Simulation summary

When EuMnO3 (space group Pnma) is calculated with revPBE+D3, the stiffness matrix element C33 is 256 GPa, the stiffness matrix element C44 is 88.5 GPa and the stiffness matrix element C66 is 93.3 GPa.